Computed values

compound & system & method & remark & O-H stretching vibration wavenumber without anharmonic correction [cm^-1] & interatomic distance of the O–H bond [Å] & Bader atomic charge of H [e] \\
\hline
hydrogen interstitial defect in amorphous In-Ga-Zn oxide of metal composition In:Ga:Zn = 1:4:1 & -1 charge state, hydroxyl O coordinated to Zn (2.09 Å), In (2.13 Å) and Zn (2.22 Å), H 1.43 Å from its second-nearest O & r²SCAN & a learned potential made the glass; this method's wavenumbers just missed their lab check & 2266 & 1.041 & 0.63 \\